Crystal; Space group; System; Method; Remark; Result
BaIrNiCu; R3m; -; PET-OMat-S (machine-learned potential); -; V/N 21.4 Å^3/atom
CdSb2; I4_122; -; PBEsol; -; minimum optical phonon frequency ω_min at the Γ point (imaginary modes negative) 33.03 1/cm
NbRuSi; P-6m2; under biaxial strain of +2% in the (10-10) plane; PET-OMat-S (machine-learned potential); -; "strain-induced change in total energy 10.62 meV atom⁻¹; avg. in-plane stress (+ = tension) 5.492 GPa"
CoRuAu2; I-4m2; cell parameters taken from RuRhAu2; LDA (VWN); -; magnetization M 0.77 μ_B/atom
WRu2Ni; P4/mmm; uniaxial [001] strain of +2%, laterally clamped; HSE06; -; theoretical VBM–CBM gap 0.00 eV
Ga3AlBi3N; Pmm2; -; OFR2; -; V/N 23.4 Å^3/atom
Sn3Ge3SeSTe4; Cm; -; PBEsol; -; formation energy per atom -0.23 eV atom⁻¹
SrCaCdAsP; Cmc2_1; -; SevenNet-0+D3(BJ) (machine-learned potential); -; formation energy per atom -1.00 eV atom⁻¹
SnCuGe; F-43m; -; LDA; without LO-TO splitting; highest-frequency Γ mode without LO–TO splitting 157 1/cm
Sc2Si4O11; P-1; -; r²SCAN+rVV10; -; V/N 14.3 Å^3/atom
NbTiSi4; C2/m; -; PBEsol; -; minimum optical phonon frequency ω_min at the Γ point (imaginary modes negative) 164.2 1/cm
InGa2P3; Imm2; -; r²SCAN; -; formation energy per atom -0.46 eV atom⁻¹
Ba3Sc2O7; I4/mmm; -; MACE-MPA-0 (machine-learned potential); -; bulk modulus 94 GPa
BaCdOPo; P6_3mc; -; vdW-DF2; -; bulk modulus 36 GPa
ordered AgIn0.5Al0.5SSe; C2; -; HSE06; -; formation energy per atom -0.69 eV atom⁻¹
KHS; P21/m; +1.2% biaxial strain in the (001) plane; PBEsol; without LO-TO splitting; highest-frequency Γ mode without LO–TO splitting 2554 1/cm